First-principles data

ferroelectric o-phase (Pca21) ZrO2 (111) layer between two grounded Ru (0001) contacts, 6 cation planes thick, hcp Ru strained to fit the film, abrupt single-domain model, polarization counted from cubic fluorite, with 1/2 H added for each outermost cation at its top interface, polarized away from the top interface; PBEsol with a finer k-mesh on r2SCAN+rVV10 geometries (remark: not checked against measurements; includes any change in the interface's reconstruction); energy of hydrogenating the interface from its stoichiometric state, referenced to H2 at 0 K, uncorrected -0.32 eV per H added